Simulation summary

r2SCAN+U predicts that NaTlRhMo2O15P3 (P1) has a volume per atom of 13 Å³ per atom. r2SCAN+U gives NbCoO4 (I41md) a mass per unit volume of 5.82 g/cm^3. r2SCAN gives SrInO4N (P1) a total magnetic moment per atom of 0.0 μ_B/atom. r2SCAN predicts that NbVO5 (Cm) has a r2SCAN-calculated ε_inf of 5.07. r2SCAN predicts that Y3B2 (Immm) has a mass per unit volume of 4.46 g/cm^3, a decomposition energy ΔEd (compound minus competing phases) of 162 meV atom⁻¹, a cohesive energy of 5.16 eV per atom and an electronic DOS g(EF) of 0.51 per eV per atom. r2SCAN gives FeTi3N (Pm-3m) a computed bandgap energy of 0.0 eV. r2SCAN gives Sr2TeO5 (Pnma) (non-spin-polarized) a volume per atom of 14 Å³ per atom. r2SCAN gives arsenopyrite-type FeAsTe a total magnetic moment per atom of 0.0 μ_B/atom.